{"formula": "MoN", "sg": "Pnma", "case": "He migration by the interstitial mechanism, at the highest saddle for diffusion along [010], He next to 2 Mo and 2 N", "xc": "r2SCAN", "nearest He–Mo separation [angstrom]": 1.83, "nearest He–N separation [angstrom]": 1.86, "distance from He to the nearest ideal N lattice site [angstrom]": 1.55, "jump length of He [angstrom]": 2.19}